{"compound": "CdIn6Eu2", "space_group": "P-3m1", "method": "r2SCAN meta-GGA", "E_f [eV per atom]": -0.43}
{"compound": "SrPtSn3", "space_group": "I4mm", "method": "LAK", "D(E) averaged from about 0.2 eV below to about 0.2 eV above E_F [states/eV per atom]": 0.307}
{"compound": "AlRh2Fe", "space_group": "P4/mmm", "system": "++− spin pattern", "method": "GAM", "D(E) averaged from about 0.4 eV below to about 0.4 eV above E_F [states/eV per atom]": 0.826, "spin polarization near the Fermi level [%]": -25.63, "largest on-site spin moment [Bohr magnetons]": 3.415, "total energy with respect to the ferromagnetically initialised state [meV per Fe atom]": 125.5}
{"compound": "C3H20N4O10", "space_group": "Fmm2", "system": "under 2 GPa pressure", "method": "r2SCAN+D3(BJ)-ATM", "effective mass of electrons [mₑ]": 0.63}
{"compound": "Ca3CuN2O", "space_group": "P4/mmm", "system": "+1% uniaxial strain along [001]", "method": "DFT (PBEsol)", "D(E) averaged from about 0.2 eV below to about 0.2 eV above E_F [states/eV per atom]": 0.529, "strain energy per atom [meV atom⁻¹]": 0.978, "uniaxial stress σ (positive in tension) [GPa]": 2.111}
{"compound": "MgSiB4", "space_group": "Cmmm", "method": "r2SCAN meta-GGA", "E_f [eV per atom]": 0.18}
{"compound": "Bi2LaO4Cl", "space_group": "P4/mmm", "method": "DFT (PBEsol)", "strong-absorption edge at α = 10 × 10⁴ cm⁻¹ [eV]": 3.440, "reflectance at 589 nm [%]": 20.83, "index of refraction at 589 nm": 2.677, "k at 589 nm": 0.080, "index of refraction at 193 nm": 1.796, "k at 193 nm": 1.988}
{"compound": "In4AgCo2Ti4", "space_group": "P2/m", "system": "ε_biax = -1.2% in the (001) plane", "method": "SevenNet-l3i5 (machine-learned potential)", "volume per atom [Å³ per atom]": 17.8}